clean monoclinic HfO2(-111) surface, surface Hf atom (bonded to 6 O, and to Cl of the adsorbate; 1.3 Å below the adsorbate-free surface's top heavy atom; one of 2 alike) beside intact adsorbed MoOCl4, at a coverage of 0.76/nm² / PBEsol ΔSCF on r2SCAN+rVV10 geometries (remark: its lab check passed, but had no case like this; less sure for a transition metal in a compound) / core-level Hf 4f7/2 binding-energy shift (relative to the substrate's own line): 0.03 eV
clean monoclinic ZrO2(-111) surface, Hf atom (bonded to 4 I, and to 2 O of the surface) of intact adsorbed HfI4, at a coverage of 0.75/nm² / HSE06 ΔSCF on r2SCAN+rVV10 geometries (remark: not checked against measurements; less sure for a transition metal in a compound) / core-level Hf 4f7/2 binding-energy shift (relative to Hf bonded to 4 I in gaseous HfI4): -1.63 eV
clean β-Si3N4(10-10) surface, Hf atom (in C6H17HfN3; bonded to 3 N, and to 2 N of the surface) of reacted Hf(NMe2)4 (split into C6H17HfN3 (on N and Si), H (on N) and C2H6N (on Si)), at a coverage of 0.76/nm² / PBEsol ΔSCF on r2SCAN+rVV10 geometries (remark: not checked against measurements; other products may be lower; less sure, as electrons probably drifted into a level that the hole pulls down; less sure for a transition metal in a compound) / core-level Hf 4f7/2 binding-energy shift (relative to Hf bonded to 4 N in gaseous Hf(NMe2)4): 1.82 eV
a-SiO2 with OH coverage of 4.1 nm⁻², Hf atom (bonded to 4 O, and to O of the surface) of intact adsorbed Hf(OEt)4, at a coverage of 0.34/nm² / PBEsol ΔSCF on r2SCAN+rVV10 geometries (remark: not checked against measurements; one small patch, and a learned potential made the glass; the surface is metastable, as it has a lower form; at best metastable, as a reacted form is lower; less sure for a transition metal in a compound) / core-level Hf 4f7/2 binding-energy shift (relative to Hf bonded to 4 O in gaseous Hf(OEt)4): 0.34 eV